Simulation summary

O interstitial near the amorphous HfO$_{2}$/amorphous SiO$_{2}$ interface, d = 1.0 Å from interface 2 (a-HfO$_{2}$ side), Hf_2O_1 neighbour shell at q = +2, Hf_2Si_1 at q = -2; HISS (remark: one site in one model; the defect moves or rebonds away from this site; the same calculation in HSE06 missed its lab check); (+2/0) charge transition level above the VBM of amorphous HfO$_{2}$: 1.51 eV